First-principles data

CaMg₂NSb (P4/mmm) by PET-OMAD-S (machine-learned potential) -> bulk modulus K 72 GPa
BaCdCu₂Zn (I4̄m2) by SevenNet-l3i5 (machine-learned potential) -> bulk modulus K 45 GPa